First-principles data

When Ag2SnGeS4 [No. 31] is calculated with r2SCAN meta-GGA, the highest polar longitudinal optical phonon frequency is 405 cm-1.
When Sr3CaCu2O6 [No. 8] is calculated with r2SCAN and HSE06, the highest polar longitudinal optical phonon frequency is 639 cm-1.
When anticotunnite sodium sulfide is calculated with r2SCAN meta-GGA, the highest polar longitudinal optical phonon frequency is 316 cm-1.
We ran r2SCAN and r2SCAN+rVV10 on Sr2SiTe2Se2 [No. 11] and found that its highest polar longitudinal optical phonon frequency is 419 cm-1.